First-principles data

## rutile magnesium difluoride, lead at the magnesium position, Δμi = 0 for all elements, relative to the elemental phases
HSE06 results
remark: not checked against measurements
formation energy (charge -2, Fermi level at VBM): 24.43 eV

## zinc-blende aluminum monophosphide, calcium at the aluminum position, under the most favourable growth conditions for the dopant, Δμ_Ca = -2.4 eV and Δμ_Al = -1.25 eV relative to the elemental phases
r²SCAN with HSE06 band edges results
remark: not checked against measurements
formation energy (charge +1, Fermi level at VBM): 2.49 eV
formation energy (charge -1, Fermi level at VBM): 3.51 eV
formation energy with the Fermi level at midgap: 2.37 eV